First-principles data

InAl3As3Sb (P1), neutral Al vacancy (next to 3 As and 1 Sb), 32-atom cell, from the pure elements
functional: DFT (PBEsol)
formation energy: 3.4 eV

Nb5ZrN6 (R32), V_{Zr}^{0} center, 48-site supercell, all Δμ = 0 relative to the elemental phases
functional: r²SCAN+D3(BJ)-ATM+SOC
remark: doubtful: it includes the strain energy of another functional's geometry
formation energy: 3.5 eV

LaCrF6 (Fm-3m), neutral Cu interstitial, 32-atom cell, from the pure elements
functional: r2SCAN meta-GGA
formation energy: 3.6 eV

Mo3W2S5Se5 (Cm), Se_{Mo}^{0} center (next to 1 S and 5 Se), 30-site supercell, all Δμ = 0 relative to the elemental phases
functional: rVV10
formation energy: 5.0 eV

ordered Sn0.3125Ge0.375Si0.3125 (P3m1), V_{Sn}^{0} center (next to 3 Ge and 1 Si), 64-site supercell, all Δμ = 0 relative to the elemental phases
functional: HSE06 hybrid DFT
remark: doubtful: it includes the strain energy of another functional's geometry
formation energy: 2.7 eV

Li2SnF6 (P42/mnm), neutral H interstitial, 36-atom cell, from the pure elements
functional: BLYP
remark: doubtful: it includes the strain energy of another functional's geometry
formation energy: 1.3 eV

Pd3CaSr2Sb4 (P-4m2), V_{Sr}^{0} center, 30-site supercell, all Δμ = 0 relative to the elemental phases
functional: PET-OMat-S (machine-learned potential)
formation energy: 3.0 eV

α-CuP2O4H4, V_{O}^{0} center (site 2 of 2), 44-site supercell, all Δμ = 0 relative to the elemental phases
functional: MACE-MPA-0+D3(BJ) (machine-learned potential)
formation energy: 3.5 eV

Sn2NiCu3Ag2 (Pm), V_{Ag}^{0} center (next to 2 Ag, 4 Cu, 2 Ni and 4 Sn), 32-site supercell, all Δμ = 0 relative to the elemental phases
functional: HSE06 hybrid DFT
remark: doubtful: it includes the strain energy of another functional's geometry
formation energy: 0.3 eV

MnCs3Cl5 (I4/mcm), V_{Cl}^{0} center (next to 6 Cs), 36-site supercell, all Δμ = 0 relative to the elemental phases
functional: r²SCAN+rVV10
remark: doubtful: it includes the strain energy of another functional's geometry
formation energy: 4.7 eV

TiSi4C5 (I-4), Si_{C}^{0} center (next to 3 Si and 1 Ti), 40-site supercell, all Δμ = 0 relative to the elemental phases
functional: MACE-MPA-0 (machine-learned potential)
formation energy: 2.4 eV

BaGe3Se4 (Pm), V_{Se}^{0} center (site 4 of 4), 32-site supercell, all Δμ = 0 relative to the elemental phases
functional: r2SCAN meta-GGA
formation energy: 2.5 eV